Q: What does rev-vdW-DF2 give for Sb2As2Se3Te3 (R3m)?
A: The lattice constant a is 4.065 Å, the lattice constant c is 57.91 Å, the density is 6.091 g/cm³ and the mean distance to the nearest neighbour is 2.874 Å.

Task: estimate the optB88-vdW result for VWO4 (I41md) (+3% axial strain in the [100] direction).
Answer: theoretical band gap 0.0 eV

Task: estimate the SCAN0 result for Hg5S2Te3 (I-4m2).
Answer: theoretical smallest direct gap 0.302 eV

Q: What does r2SCAN+SOC give for La4Au3Ge (Pmm2)?
A: The volume is 28 Å³/atom.

Q: What does LDA give for Ca2Ni4AgBi3 (P-4m2) (remark: doubtful: it includes the strain energy of another functional's geometry)?
A: The energy of formation is -0.2 eV/atom.

Task: estimate the PBEsol result for Li2CdSiS2Se2 (Cc).
Answer: mean electron mass 0.22 m_e

Q: What does HSE06+D3 give for CH8AsN3O4 (P21/c) (4 GPa)?
A: The longest distance from N to its first shell of neighbours is 1.016 Å and the change in volume is -13.13 %.

Q: What does r2SCAN-L give for Ti4Mn3Rh (P4/mmm) (-4.5% uniaxial strain along [110], other dimensions held) (remark: doubtful: the average over energy may be far from the value at the Fermi level itself, and can even change the other way)?
A: The density of states within about 0.2 eV of the Fermi level is 0.805 states/eV per atom.